When Co substituting for Cu at the coincidence interface of Al-terminated θ-CuAl2(001) with Ti(0001) (substituting on the most compressed Cu site, one solute atom per 1.08 nm², matched at 3:15 surface cells, rotated by 15°, Ti strained by 0.1% and -3.6%) is calculated with r²SCAN (remark: not checked against measurements; an idealized interface, with no sites tried inside the Ti; the partner has distorted; the host has moments that may be an artifact; the interface was relaxed in a higher electronic state), the E_seg vs. substitutional solute in bulk CuAl2 (E_seg < 0: segregation favored) is -0.09 eV.